crystal & space group & case & method & remark & Q at fixed vacancy concentration [eV] \\
\hline
IrAl & Pm-3m & vacancy-assisted La migration, replacing aluminum, with an aluminum-site vacancy as its partner & PBEsol on r²SCAN geometries & the same calculation in r2SCAN missed its lab check; an upper bound & 1.92 \\
RhSi & Pnma & vacancy-assisted Ti migration, replacing rhodium, paired with a rhodium vacancy, b the shortest and c the longest axis & PBEsol on r²SCAN geometries & the same calculation in r2SCAN missed its lab check; an upper bound & 2.75 \\